Computed values

rhombohedral indium(III) oxide, +2% biaxial strain in the (0001) plane, other dimensions held by PBE → average distance from each atom to its closest neighbor 2.192 Å, shortest bond length from In to its first coordination sphere 2.192 Å, longest In bond length in the first coordination shell 2.317 Å
ZrSi5N8 (space group No. 82) by LDA → atomic volume 10 A^3/atom
AlGaN2 (space group No. 156), +2.4% biaxial strain in the (0001) plane by GLLB-SC → calculated band gap 4.1 eV
TiWCN (space group P3), at 10 GPa by PET-OMat-S (machine-learned potential) → atomic volume 11 A^3/atom
Pt3PdSiGe3 (space group No. 6), -1.5% biaxial strain in the (001) plane, other dimensions held by PBEsol → D(E) averaged from about 0.2 eV below to about 0.2 eV above EF 0.271 states/eV per atom, strain-induced change in total energy 9.009 meV atom⁻¹, average in-plane stress (tensile positive) -6.089 GPa
VMo4Si10 (space group I4/mmm), at 2.5 GPa by LDA → D(E) averaged from about 0.4 eV below to about 0.4 eV above EF 0.205 states/eV per atom
SnSiS2Se2, sheet, +6% biaxial strain in its plane by r2SCAN (remark: doubtful) → CBM depth below vacuum 6.1 eV
cadmium(II) fluoride (CdF2) (space group No. 136) by PBEsol+D3(BJ) → relative energy vs. the P6222 polymorph -377.6 meV atom⁻¹
Ta3VN4O4 (space group Cm) by SevenNet-l3i5+D3(BJ) (machine-learned potential) → atomic volume 13 A^3/atom
ZrHfSr2O6 (space group No. 123) by PBE (remark: doubtful: it includes the strain energy of another functional's geometry) → ΔHf -3.3 eV atom⁻¹
BiV3Sb (space group No. 166) by PBE → calculated gap between occupied and unoccupied bands at the sampled k-points (may overestimate the band gap, reported as 0 below 0.1 eV) 0.00 eV
CoCu2Ag (space group No. 187) by EAM (force field) → incompressibility 121 GPa